Within r2SCAN+rVV10, the (011) surface of Hg3Bi4Sb2 [P-1] (ending in half a plane of Hg over Bi2Sb, pattern: 2 of 2 that end so) is found to have an E_surf of 0.44 J/m². Within r2SCAN+rVV10, the (110) face of PdTe2O5 [C2/c] (terminated by Te (out of TeO2) over O, 2 O (out of TeO2) and Te) is found to have an E_surf of 0.47 J/m².